Task: estimate the DFT (PBEsol) result for Au2Zn3 (Fdd2).
Answer: D(E) averaged from about 0.2 eV below to about 0.2 eV above EF 0.251 states/eV per atom

Q: What does r2SCAN meta-GGA give for a (10-10) film of MgCd2S3 (about 10 Å thick ({211} on the underlying cubic axes), with Mn for the outermost Cd)?
A: The VBM depth below vacuum is 5.40 eV.